Within transition-state theory on ωB97M-V//r²SCAN+rVV10, bis(cyclopentadienyl)dihydridomolybdenum adsorbed on a full inhibitor layer of (dimethylamino)trimethylsilane (bound by SiMe3(NMe2) + H* → SiC3H9* + C2H7N; 2.7 per nm²) on amorphous Al2O3 with 7.2 OH per nm² (1.11 nm² cell, gas at 10 Pa) (remark: not checked against measurements; one patch of a glass that a learned potential made; the slab has a lower form; with estimated vibrations) is found to have a log10 of the equilibrium fractional coverage by the intact molecule, ignoring reactions (250 °C) of -6.6. Within transition-state theory on optB88-vdW//r²SCAN+rVV10, trimethylaluminium adsorbed on clean TiN (100) facet (1.16 nm² supercell, gas pressure 10 Pa) (remark: not checked against measurements) is found to have a log10 of the equilibrium fractional coverage by the intact molecule, ignoring reactions (250 °C) of 0.0. Within transition-state theory on r²SCAN+rVV10, NH3 adsorbed on bare Ru(0001) (1.01 nm² cell, gas at 10 Pa) is found to have a log10 of the equilibrium fractional coverage by the intact molecule, ignoring reactions (250 °C) of -0.1. Within transition-state theory on rev-vdW-DF2//r²SCAN+rVV10, tricarbonyl(trimethylenemethane)ruthenium adsorbed on a full inhibitor layer of 3-hexyne (bound by hexyne → C6H9* + ½ H2; 3.4 per nm²) on clean tungsten (110) surface (1.48 nm² supercell, gas pressure 10 Pa) (remark: not checked against measurements; with estimated vibrations) is found to have a log10 of the equilibrium fractional coverage by the intact molecule, ignoring reactions (250 °C) of -10.5. MoO2Cl2 adsorbed on a full inhibitor layer of aniline (bound by aniline + OH* → C6H6N* + H2O; 3.4 per nm²) on amorphous SiO2 with 4.1 OH per nm² (1.45 nm² cell, gas at 10 Pa) was studied in transition-state theory on ωB97M-V//r²SCAN+rVV10 (remark: not checked against measurements; one patch of a glass that a learned potential made; the slab has a lower form; with estimated vibrations), where its log10 of the equilibrium fractional coverage by the intact molecule, ignoring reactions (400 °C) equals -8.7. Within transition-state theory on ωB97M-V//r²SCAN+rVV10, bis(cyclopentadienyl)dimethylhafnium adsorbed on a-Si3N4 with an areal density of 4.3 per nm² for NH2 and 4.3 per nm² for NH (1.16 nm² supercell, gas pressure 10 Pa) (remark: not checked against measurements; one patch of a glass that a learned potential made; the slab has a lower form) is found to have a log10 of the equilibrium fractional coverage by the intact molecule, ignoring reactions (250 °C) of -5.3. Within transition-state theory on HSE06-D3(BJ)//r²SCAN+rVV10, (cyclopentadienyl)tris(dimethylamido)hafnium adsorbed on a full inhibitor layer of HCOOH (bound by HCOOH + OH* → CHO2* + H2O; 6.7 per nm²) on amorphous HfO2 film surface with an areal OH density of 6.7/nm² (1.19 nm² supercell, gas pressure 10 Pa) (remark: not checked against measurements; one patch of a glass that a learned potential made; with estimated vibrations) is found to have a log10 of the equilibrium fractional coverage by the intact molecule, ignoring reactions (250 °C) of -5.1.